First-principles data

Compound & Space group & System & Method & Calculated band gap [eV] \\
\hline
MgZrRhAl & No. 216 & - & HSE06 hybrid DFT & 0.96 \\
IrRh$_2$Zn & No. 119 & - & LAK & 0.00 \\
ZrNiCuAl & No. 164 & - & HSE12s+SOC & 0.00 \\
Na$_2$Ga$_2$OSe$_3$ & No. 5 & [010] axis strained uniaxially by +0.5% & r2SCAN meta-GGA & 2.28 \\